compound & symmetry & case & method & remark & result \\
\hline
CsLiZrF6 (cesium lithium zirconium fluoride) & #149 & - & DFT (PBEsol) & - & direction-averaged hole mass m_h (harmonic mean) 2.456 m0; Hill shear modulus 10.00 GPa; E_VRH 26.25 GPa; elastic stiffness constant C11 41.24 GPa; elastic stiffness constant C12 18.71 GPa \\
PoGa2Se4 & #87 & - & r2SCAN meta-GGA & - & direction-averaged hole mass m_h (harmonic mean) 0.835 m0 \\
YWN3 (yttrium tungsten nitride) & #6 & - & DFT (PBEsol) & - & direction-averaged hole mass m_h (harmonic mean) 0.372 m0; Hill shear modulus 42.61 GPa; E_VRH 116.0 GPa; ν_VRH 0.361; longitudinal acoustic velocity (polycrystalline average) 5.292 km s⁻¹ \\
Rb2Mg2PBi & #99 & - & r2SCAN+D4 & - & direction-averaged hole mass m_h (harmonic mean) 0.503 m0 \\
NaSnAs (sodium tin arsenide) & #186 & - & TM & doubtful: the gap is so narrow that the bands may be inverted & direction-averaged hole mass m_h (harmonic mean) 0.326 m0 \\
RbScTe2 (rubidium scandium telluride) & #166 & - & WC & - & direction-averaged hole mass m_h (harmonic mean) 0.284 m0 \\
LiBeP & P4/nmm & +1.5% uniaxial strain along [001], other dimensions held & LDA (VWN) & - & direction-averaged hole mass m_h (harmonic mean) 0.356 m0 \\
ZnAlCl4 (zinc aluminum chloride) & #2 & - & r2SCAN+D3(BJ) & doubtful & direction-averaged hole mass m_h (harmonic mean) 4.435 m0 \\